DFT results

NiO (Fm-3m) | r²SCAN+D3 (remark: D3 may have made this false) | TO phonon at Γ 391 cm⁻¹ [observed: zone-centre TO phonon = 390 cm⁻¹ (rock-salt, far-IR reflectance)]
zinc-blende ZnS (F-43m, cubic) | SCAN | TO phonon at Γ 272 cm⁻¹ [observed: zone-centre TO phonon = 278 cm⁻¹ (zincblende, Raman)]
rock-salt sodium fluoride (Fm-3m, cubic) | revPBE+D3 | TO phonon at Γ 247 cm⁻¹ [observed: zone-centre TO phonon = 247 cm⁻¹ (infrared absorption)]
rock-salt BaO (Fm-3m) | DFT (LDA) | TO phonon at Γ 85.9 cm⁻¹ [observed: zone-centre TO phonon = 155 cm⁻¹ (rocksalt)]
Si (silicon) | vdW-DF2 | TO phonon at Γ 490 cm⁻¹ | LO phonon at Γ 490 cm⁻¹ [observed: zone-centre TO phonon = 518 cm⁻¹ (diamond, k = 0), zone-centre LO phonon = 518 cm⁻¹ (300 K)]
spinel zinc manganite | RPBE (remark: the highest polar mode's) | TO phonon at Γ 562 cm⁻¹
NaCl-type strontium selenide | PBE+D3 | TO phonon at Γ 138 cm⁻¹ [observed: zone-centre TO phonon = 141 cm⁻¹]
InP (indium phosphide) | DFT (r2SCAN) | TO phonon at Γ 296 cm⁻¹ [observed: zone-centre TO phonon = 304 cm⁻¹ (300 K, Raman)]
alpha-copper gallium oxide | HSEsol (remark: the highest polar mode's) | TO phonon at Γ 649 cm⁻¹
spinel mercury chromium sulfide | DFT (r2SCAN) (remark: the highest polar mode's) | TO phonon at Γ 358 cm⁻¹
cubic strontium chloride | r²SCANh | TO phonon at Γ 140 cm⁻¹ [observed: zone-centre TO phonon = 141 cm⁻¹ (fluorite, single crystal, infrared)]
zinc aluminate spinel | r²SCAN+rVV10 (remark: the highest polar mode's) | TO phonon at Γ 663 cm⁻¹
sellaite (magnesium fluoride) | HSEsol (remark: the highest polar mode's) | TO phonon at Γ 461 cm⁻¹
rock-salt manganese(II) oxide (Fm-3m, cubic) | r²SCAN+D4 | TO phonon at Γ 239 cm⁻¹ [observed: zone-centre TO phonon = 268 cm⁻¹ (298 K, infrared absorption)]
YAG (YAG) | revPBE+D3 (remark: the highest polar mode's) | TO phonon at Γ 780 cm⁻¹
monoclinic lanthanum vanadate | PBE0 (remark: the highest polar mode's) | TO phonon at Γ 910 cm⁻¹